DFT results

We ran PBEsol on Sn4GeSi3 in R3m and found that its modulus of rigidity (Hill average) is 21.32 GPa, its E_VRH is 56.25 GPa, its elastic modulus C11 is 75.12 GPa, its elastic modulus C12 is 42.47 GPa, its elastic modulus C13 is 32.03 GPa and its elastic modulus C33 is 105.0 GPa.